First-principles data

Cu₁₀Al₃ (space group P6₃/m) | DFT-r2SCAN | reflectance at a wavelength of 450 nm: 46 % | reflectance at a wavelength of 550 nm: 71 % | reflectance at a wavelength of 633 nm: 85 % | reflectance at a wavelength of 650 nm: 86 %
CaLaIn₂ (space group I4/mmm) | DFT-r2SCAN | reflectance at a wavelength of 450 nm: 51 % | reflectance at a wavelength of 550 nm: 54 % | reflectance at a wavelength of 633 nm: 57 % | reflectance at a wavelength of 650 nm: 57 %
LuCo₆Ge₆ (space group P6/mmm) | DFT-r2SCAN | reflectance at a wavelength of 450 nm: 48 % | reflectance at a wavelength of 550 nm: 46 % | reflectance at a wavelength of 633 nm: 44 % | reflectance at a wavelength of 650 nm: 44 %
Rh4In3Ga (space group P4/mmm) | DFT-r2SCAN | reflectance at a wavelength of 450 nm: 45 % | reflectance at a wavelength of 550 nm: 48 % | reflectance at a wavelength of 633 nm: 50 % | reflectance at a wavelength of 650 nm: 51 %
Zr₃In₃Al₂ (space group P-62m) | DFT-r2SCAN | reflectance at a wavelength of 450 nm: 46 % | reflectance at a wavelength of 550 nm: 51 % | reflectance at a wavelength of 633 nm: 50 % | reflectance at a wavelength of 650 nm: 50 %
Sc3Ni4Ge2Si2 (space group Immm) | DFT-r2SCAN | reflectance at a wavelength of 450 nm: 48 % | reflectance at a wavelength of 550 nm: 51 % | reflectance at a wavelength of 633 nm: 52 % | reflectance at a wavelength of 650 nm: 52 %
LaPtCu₂Ga₂ (space group Cmmm) | DFT-r2SCAN | reflectance at a wavelength of 450 nm: 42 % | reflectance at a wavelength of 550 nm: 55 % | reflectance at a wavelength of 633 nm: 58 % | reflectance at a wavelength of 650 nm: 59 %
Cu₁₂Al₃Si (space group P4/mmm) | DFT-r2SCAN | reflectance at a wavelength of 450 nm: 51 % | reflectance at a wavelength of 550 nm: 50 % | reflectance at a wavelength of 633 nm: 72 % | reflectance at a wavelength of 650 nm: 74 %
SrPd₂GaAs (space group P4/nmm) | DFT-r2SCAN | reflectance at a wavelength of 450 nm: 37 % | reflectance at a wavelength of 550 nm: 55 % | reflectance at a wavelength of 633 nm: 67 % | reflectance at a wavelength of 650 nm: 68 %
SrIrGa₃ (space group I4mm) | DFT-r2SCAN | reflectance at a wavelength of 450 nm: 52 % | reflectance at a wavelength of 550 nm: 67 % | reflectance at a wavelength of 633 nm: 71 % | reflectance at a wavelength of 650 nm: 72 %
Ge₃Te₄ (space group R-3m) | r2SCAN+rVV10 | reflectance at a wavelength of 450 nm: 59 % | reflectance at a wavelength of 550 nm: 59 % | reflectance at a wavelength of 633 nm: 51 % | reflectance at a wavelength of 650 nm: 50 %
Ni3Cu4Zn2 (space group C2/m) | DFT-r2SCAN | reflectance at a wavelength of 450 nm: 57 % | reflectance at a wavelength of 550 nm: 57 % | reflectance at a wavelength of 633 nm: 61 % | reflectance at a wavelength of 650 nm: 62 %
La4Sn5Ge2 (space group P2/m) | DFT-r2SCAN | reflectance at a wavelength of 450 nm: 51 % | reflectance at a wavelength of 550 nm: 51 % | reflectance at a wavelength of 633 nm: 53 % | reflectance at a wavelength of 650 nm: 54 %
Ba₃Ga₂Sb₄ (space group C2/m) | r2SCAN+rVV10 | reflectance at a wavelength of 450 nm: 43 % | reflectance at a wavelength of 550 nm: 40 % | reflectance at a wavelength of 633 nm: 41 % | reflectance at a wavelength of 650 nm: 41 %
Ir₆ZnGa₅ (space group Immm) | DFT-r2SCAN | reflectance at a wavelength of 450 nm: 46 % | reflectance at a wavelength of 550 nm: 46 % | reflectance at a wavelength of 633 nm: 48 % | reflectance at a wavelength of 650 nm: 49 %
Y₃Pt₅ (space group Cmmm) | DFT-r2SCAN | reflectance at a wavelength of 450 nm: 48 % | reflectance at a wavelength of 550 nm: 54 % | reflectance at a wavelength of 633 nm: 60 % | reflectance at a wavelength of 650 nm: 62 %
Cs3Cu2CdBr9 (space group P-3m1) | r2SCAN+U+rVV10 | reflectance at a wavelength of 450 nm: 8 % | reflectance at a wavelength of 550 nm: 2 % | reflectance at a wavelength of 633 nm: 5 % | reflectance at a wavelength of 650 nm: 10 %
Ca₂AuSn (space group Amm2) | DFT-r2SCAN | reflectance at a wavelength of 450 nm: 49 % | reflectance at a wavelength of 550 nm: 46 % | reflectance at a wavelength of 633 nm: 52 % | reflectance at a wavelength of 650 nm: 53 %
LaAu₃Ga₇ (space group R-3c) | DFT-r2SCAN | reflectance at a wavelength of 450 nm: 64 % | reflectance at a wavelength of 550 nm: 65 % | reflectance at a wavelength of 633 nm: 66 % | reflectance at a wavelength of 650 nm: 67 %
LaPtAgAl5 (space group Imm2) | DFT-r2SCAN | reflectance at a wavelength of 450 nm: 60 % | reflectance at a wavelength of 550 nm: 61 % | reflectance at a wavelength of 633 nm: 58 % | reflectance at a wavelength of 650 nm: 58 %
Mg₄AuGe (space group P4/mmm) | DFT-r2SCAN | reflectance at a wavelength of 450 nm: 45 % | reflectance at a wavelength of 550 nm: 38 % | reflectance at a wavelength of 633 nm: 46 % | reflectance at a wavelength of 650 nm: 50 %
BaCaSi2 (space group Amm2) | DFT-r2SCAN | reflectance at a wavelength of 450 nm: 41 % | reflectance at a wavelength of 550 nm: 40 % | reflectance at a wavelength of 633 nm: 38 % | reflectance at a wavelength of 650 nm: 37 %
SrBi₃ (space group C2/m) | r2SCAN+rVV10 | reflectance at a wavelength of 450 nm: 59 % | reflectance at a wavelength of 550 nm: 58 % | reflectance at a wavelength of 633 nm: 57 % | reflectance at a wavelength of 650 nm: 56 %
ZnAl (space group P4/nmm) | DFT-r2SCAN | reflectance at a wavelength of 450 nm: 86 % | reflectance at a wavelength of 550 nm: 81 % | reflectance at a wavelength of 633 nm: 74 % | reflectance at a wavelength of 650 nm: 74 %
C11b Hf₂Cu | DFT-r2SCAN | reflectance at a wavelength of 450 nm: 53 % | reflectance at a wavelength of 550 nm: 51 % | reflectance at a wavelength of 633 nm: 50 % | reflectance at a wavelength of 650 nm: 52 %
YBi₂ (space group I4/mcm) | r2SCAN+rVV10 | reflectance at a wavelength of 450 nm: 51 % | reflectance at a wavelength of 550 nm: 50 % | reflectance at a wavelength of 633 nm: 52 % | reflectance at a wavelength of 650 nm: 53 %
Li₃CmAs₂ (space group P-3m1) | DFT-r2SCAN | reflectance at a wavelength of 450 nm: 34 % | reflectance at a wavelength of 550 nm: 40 % | reflectance at a wavelength of 633 nm: 39 % | reflectance at a wavelength of 650 nm: 39 %
Sc₂AgAu₂Zn₃ (space group P-4m2) | DFT-r2SCAN | reflectance at a wavelength of 450 nm: 37 % | reflectance at a wavelength of 550 nm: 47 % | reflectance at a wavelength of 633 nm: 64 % | reflectance at a wavelength of 650 nm: 67 %
CuTeSe2 (space group Cm) | r2SCAN+rVV10 | reflectance at a wavelength of 450 nm: 43 % | reflectance at a wavelength of 550 nm: 43 % | reflectance at a wavelength of 633 nm: 44 % | reflectance at a wavelength of 650 nm: 45 %
CaZr₄S₈ (space group C2/m) | DFT-r2SCAN | reflectance at a wavelength of 450 nm: 35 % | reflectance at a wavelength of 550 nm: 25 % | reflectance at a wavelength of 633 nm: 18 % | reflectance at a wavelength of 650 nm: 17 %
SbAsP₂ (space group R3m) | r2SCAN+rVV10 | reflectance at a wavelength of 450 nm: 53 % | reflectance at a wavelength of 550 nm: 55 % | reflectance at a wavelength of 633 nm: 50 % | reflectance at a wavelength of 650 nm: 49 %
La2MgPd3Al4 (space group P-4m2) | DFT-r2SCAN | reflectance at a wavelength of 450 nm: 52 % | reflectance at a wavelength of 550 nm: 56 % | reflectance at a wavelength of 633 nm: 57 % | reflectance at a wavelength of 650 nm: 59 %